With r2SCAN meta-GGA, we obtain for cubic Ba2ZrSnO6 [Fm-3m] an a-axis length of 8.331 Å, a density ρ of 6.668 g/cm³, an average nearest-neighbor distance of 2.248 Å, a minimum first-shell coordination distance d_min of Sn of 2.071 Å and a longest center-to-vertex distance in the Sn coordination polyhedron of 2.071 Å. Experimentally, AlAsO4 (trigonal, P3121) has a refractive index of 1.596 (at 589.6 nm). With r2SCAN meta-GGA, we obtain for AlAsO4 [Cmmm] a lowest zone-center optical phonon frequency (negative if imaginary) of 181.3 1/cm, an average high-frequency dielectric constant of 3.702 and an orientationally averaged refractive index in the long-wavelength limit of 1.924. With DFT (PBEsol), we obtain for cubic V3Re [Fm-3m] a near-Fermi-level density of states (DOS, window half-width ≈ 0.2 eV) of 0.923 states/eV per atom, a mean Fermi velocity ⟨vF⟩ of 4.773 10⁵ m/s, an arithmetic mean of the Voigt and Reuss shear moduli of 71.03 GPa, a Hill-averaged Young's modulus of 195.1 GPa, an elastic tensor component C11 of 402.8 GPa and an elastic tensor component C12 of 182.5 GPa. Calculations on cubic HfAuCu4 [F-43m] (+2% biaxial strain in the (001) plane) with HSE06 hybrid DFT yield a calculated band gap of 0.00 eV. Calculations on trigonal Li2BaO2 [P-3m1] with DFT (PBEsol) yield a lowest zone-center optical phonon frequency (negative if imaginary) of 140.6 1/cm, an average high-frequency dielectric constant of 3.798, an orientationally averaged refractive index in the long-wavelength limit of 1.949 and a birefringence (ne − no) of -0.062. With r2SCAN+D3(BJ), we obtain for rhombohedral LaAlSb2S6 [R3m] a density ρ of 4.179 g/cm³, an average nearest-neighbor distance of 2.645 Å, an a-axis length of 3.876 Å, a c-axis length of 55.12 Å and an average distance from the La site to its 6 nearest neighbors of 2.852 Å. With DFT-LDA, we obtain for Li4Se3S [P3m1] (remark: without LO-TO splitting) a highest Γ-point phonon frequency of 346 1/cm. Calculations on hexagonal CaCdNH [P6_3mc] with r2SCAN meta-GGA yield a density ρ of 4.642 g/cm³, an average nearest-neighbor distance of 2.095 Å, an a-axis length of 3.562 Å, a c-axis length of 10.90 Å and an average distance from the N site to its 3 nearest neighbors of 2.339 Å.